DFT results

With DD-PBE0 on HSE06 geometries, we obtain for Ga_Si–V_Si in diamond cubic Si in Fd-3m (charge 0, spin 1/2, about Cs symmetry, nucleus: Ga with 3 Si at 2.37 to 2.38 Å, part of the defect, 4.06 Å from the atom with the most spin) (remark: rough, as it's sensitive to the k-mesh; the isotropic part lacks core polarization) an isotropic hyperfine parameter a(⁶⁹Ga) of -5.63 MHz and a dipolar hyperfine coupling T(⁶⁹Ga) (A∥ = A_iso + 2T) of 3.56 MHz. Calculations on AlMe3 adsorbed on α-cristobalite SiO2(101) with 2.4 OSiMe3 and 2.4 OH per nm² (coverage 0.61 per nm², intact) with r2SCAN+rVV10 (remark: not checked against measurements; distant slab atoms move, so it may depend on the cell's size; one of several forms of this termination; counts from the monomer, though the vapour can be largely dimers) yield a ΔE_ads (negative means binding) of -0.98 eV. With r2SCAN+rVV10, we obtain for an isolated slab with 8 metal-atom layers built from bulk ferroelectric Pca21 HfO2 in the (100) orientation (polar axis c, in-plane lattice relaxed, with areas as cut, bare) (remark: the same calculation in HSE06 missed its lab check; the k-mesh can miss a band edge) an E_vac − E_VBM(bulk) averaged over both surfaces of 8.26 eV. Calculations on the Na_Ga defect in ZnInGaO4 in R3m (ordered model, charge -2, no free-carrier scattering, averaged over directions) with HSE06 (partly with r2SCAN force constants) + T-matrix and Boltzmann transport (remark: the same calculation in r2SCAN missed its lab check on dopants that give free carriers; the defect's scattering is probably a little low; the real, disordered material conducts heat much less well) yield a phononic thermal conductivity at room temperature with 1 × 10¹⁷ defects per cubic centimeter of 25.4 W m⁻¹ K⁻¹, a κ_lat(300 K) at a defect concentration of 1×10¹⁸ cm⁻³ of 25.3 W m⁻¹ K⁻¹, a lattice heat conductivity for 1 × 10¹⁹ defects per cubic centimeter at room temperature of 24.9 W m⁻¹ K⁻¹, a lattice thermal conductivity at room temperature for a defect concentration of 1 × 10²⁰ cm⁻³ of 21.9 W m⁻¹ K⁻¹ and a κ_lat(300 K) at a defect concentration of 1×10²¹ cm⁻³ of 13.5 W m⁻¹ K⁻¹. Calculations on the reaction MoCp2Cl* → MoCpCl* + (Cp)* on Mo(110) with rev-vdW-DF2 (remark: further bonds break past the saddle) yield a TS Mo···C distance (bond cleavage) of 3.06 angstrom, an imaginary frequency of the transition state (magnitude, rigid slab) of 51 cm^-1, a q_ads(TS), net Bader charge of -1.52 e and a zero-point energy correction to the forward activation energy of 0.10 eV. With r2SCAN+rVV10//rev-vdW-DF2, we obtain for the reaction Ru(PhEt)* → Ru(cyclo[C(CHCH3)CHCHCHCHCH])* + H* on Ru(0001) (PhEt: ethylbenzene) (remark: the same calculation in rev-vdW-DF2 missed its lab check) an activation energy from the adsorbed reactant of 0.77 eV.